Simulation summary

[DFT (PBEsol)] TmBi₂O₄Br (space group P4/mmm), under biaxial strain of -1.5% in the (001) plane: ε_zz (z normal to the (001) plane) = 1.281 %
[r2SCAN meta-GGA] scheelite ZrGeO₄, under biaxial strain of +1.5% in the (001) plane: ε_zz (z normal to the (001) plane) = -1.264 %